Compound & System & Functional & Remark & Interatomic distance from the attacked Ge center to the leaving-group O [angstrom] & Ge–N distance (attacked atom to the molecule's N) [angstrom] & N(molecule)–H(transferred) distance [angstrom] & d(O_leaving–H_transferred) [angstrom] \\
\hline
GeO2 (amorphous) & reaction Ge-O + NH3 → Ge-NH2 + H-O of one molecule with one Ge-O bond, reactant complex, one 1.76 Å Ge–O bond chosen for a low-energy product, attacked Ge bonded to 4 O, leaving O bonded to 2 Ge at 142° to the reacting bond & r²SCAN+rVV10 & a learned potential made the glass & 1.85 & 2.06 & 1.03 & 2.48 \\